Task: estimate the PET-OMat-S (machine-learned potential) result for Co2PdPtSn2 [P3m1].
Answer: shear modulus (Hill average) 22.51 GPa, Young's modulus (Hill average) 64.04 GPa, elastic constant C11 207.0 GPa, elastic constant C12 139.0 GPa, elastic constant C13 87.53 GPa and elastic constant C33 202.0 GPa

Q: What does GFN1-xTB (tight binding) give for As5Ga6P [C2]?
A: The shear modulus (Hill average) is 29.76 GPa, the Young's modulus (Hill average) is 76.28 GPa, the Poisson's ratio (Hill average) is 0.281, the Vickers hardness (empirical estimate) is 4.494 GPa, the longitudinal speed of sound in a polycrystal is 4.515 km/s and the transverse speed of sound in a polycrystal is 2.490 km/s.

Task: estimate the DFT-PBEsol result for GeOPb3 [Pm-3m].
Answer: shear modulus (Hill average) 20.55 GPa, Young's modulus (Hill average) 55.63 GPa, elastic constant C11 115.5 GPa, elastic constant C12 37.13 GPa, elastic constant C44 12.93 GPa and Poisson's ratio (Hill average) 0.353

Task: estimate the SevenNet-l3i5+D3(BJ) (machine-learned potential) result for carbonyl sulfide [R3m].
Answer: shear modulus (Hill average) 3.67 GPa, Young's modulus (Hill average) 7.87 GPa, elastic constant C11 7.09 GPa, elastic constant C12 0.66 GPa, elastic constant C13 -2.62 GPa and elastic constant C33 26.15 GPa

Q: What does PET-OMat-S (machine-learned potential) give for Co8NiRu2 [C2/m]?
A: The shear modulus (Hill average) is 95.29 GPa, the Young's modulus (Hill average) is 239.5 GPa, the Poisson's ratio (Hill average) is 0.257, the longitudinal speed of sound in a polycrystal is 5.490 km/s, the transverse speed of sound in a polycrystal is 3.140 km/s and the elastic Debye temperature is 461.0 K.

Q: What does EAM (force field) give for AuTa4 [Fmmm] (remark: doubtful: it relaxed to a cell whose proportions differ from the given one's by over 8%)?
A: The shear modulus (Hill average) is 50.59 GPa, the Young's modulus (Hill average) is 137.9 GPa, the Poisson's ratio (Hill average) is 0.363, the longitudinal speed of sound in a polycrystal is 3.744 km/s, the transverse speed of sound in a polycrystal is 1.735 km/s and the elastic Debye temperature is 221.2 K.

Task: estimate the PET-OMAD-S (machine-learned potential) result for S2ScSr [R-3m] (cell parameters taken from CaScS2).
Answer: shear modulus (Hill average) 56.67 GPa, Young's modulus (Hill average) 145.0 GPa, elastic constant C11 174.1 GPa, elastic constant C12 57.47 GPa, elastic constant C13 89.64 GPa and elastic constant C33 164.6 GPa

Task: estimate the DFT-PBEsol result for AgCl4K2Rb [P2/m].
Answer: shear modulus (Hill average) 7.45 GPa, Young's modulus (Hill average) 19.01 GPa, median energy of the optical transitions 9.194 eV, Poisson's ratio (Hill average) 0.276 and longitudinal speed of sound in a polycrystal 2.873 km/s

Q: What does PET-OMat-S (machine-learned potential) give for AuIn4Pd7 [P-6m2]?
A: The shear modulus (Hill average) is 24.54 GPa, the Young's modulus (Hill average) is 69.02 GPa, the elastic constant C11 is 186.9 GPa, the elastic constant C12 is 136.1 GPa, the elastic constant C13 is 67.65 GPa and the elastic constant C33 is 196.8 GPa.

Task: estimate the PET-MAD-S 1.6 (machine-learned potential) result for MgPd2Zr [P63/mmc].
Answer: shear modulus (Hill average) 37.37 GPa, Young's modulus (Hill average) 100.8 GPa, energy relative to the Fm-3m structure 17.23 meV/atom, Poisson's ratio (Hill average) 0.349, longitudinal speed of sound in a polycrystal 4.583 km/s and transverse speed of sound in a polycrystal 2.208 km/s

Task: estimate the MACE-MPA-0 (machine-learned potential) result for uranium arsenide [Fm-3m].
Answer: shear modulus (Hill average) 40.36 GPa, Young's modulus (Hill average) 105.3 GPa, energy relative to the Pm-3m structure -136.5 meV/atom and Poisson's ratio (Hill average) 0.305

Task: estimate the MACE-MPA-0 (machine-learned potential) result for FeIr2W [P4/mmm].
Answer: shear modulus (Hill average) 194.0 GPa, Young's modulus (Hill average) 482.2 GPa, elastic constant C11 529.4 GPa, elastic constant C12 220.0 GPa, elastic constant C13 202.1 GPa and elastic constant C33 507.6 GPa

Q: What does PET-OMat-S (machine-learned potential) give for AgO6V2 [P-1]?
A: The shear modulus (Hill average) is 24.31 GPa, the Young's modulus (Hill average) is 60.91 GPa, the Poisson's ratio (Hill average) is 0.253, the longitudinal speed of sound in a polycrystal is 4.354 km/s, the transverse speed of sound in a polycrystal is 2.505 km/s and the elastic Debye temperature is 339.2 K.

Task: estimate the MACE-MPA-0 (machine-learned potential) result for scandium(III) telluride [R-3c].
Answer: shear modulus (Hill average) 21.08 GPa, Young's modulus (Hill average) 54.73 GPa, elastic constant C11 67.40 GPa, elastic constant C12 28.26 GPa, elastic constant C13 35.14 GPa and elastic constant C33 76.72 GPa

Q: What does SevenNet-0 (machine-learned potential) give for AgCoCuPt [Pmm2] (cell parameters taken from CoNiAgCu)?
A: The shear modulus (Hill average) is 55.17 GPa, the Young's modulus (Hill average) is 155.9 GPa, the Poisson's ratio (Hill average) is 0.413, the longitudinal speed of sound in a polycrystal is 5.227 km/s, the transverse speed of sound in a polycrystal is 2.011 km/s and the elastic Debye temperature is 289.2 K.

Task: estimate the PET-MAD-S 1.6 (machine-learned potential) result for ordered Sc0.25Al0.75N [P-43m].
Answer: shear modulus (Hill average) 92.98 GPa, Young's modulus (Hill average) 238.2 GPa, elastic constant C11 255.0 GPa, elastic constant C12 144.7 GPa, elastic constant C44 131.9 GPa and Poisson's ratio (Hill average) 0.281